First-principles data

When Zn₂KPo₂ [#139] is calculated with r2SCAN, the ρ_calc is 6.59 g/cm³, the energy relative to the most stable decomposition products is 247 meV atom⁻¹, the atomisation energy per atom is 1.94 eV/atom and the density of states at the Fermi level is 0.29 per eV per atom.

When berlinite (AlPO4) [P3121] is calculated with r2SCAN, the ρ_calc is 2.61 g/cm³, the energy relative to the most stable decomposition products is -80 meV atom⁻¹ and the atomisation energy per atom is 5.92 eV/atom. In the lab, it shows a density of 2.56 g/cm³ (berlinite).

We ran r2SCAN+rVV10 on Nb₂TaSe₅ [#11] and found that its mean atomic volume is 21.3 A^3/atom.

We ran HSE06 on WCoN₂ [#63] and found that its calculated direct gap Eg^dir is 0.60 eV.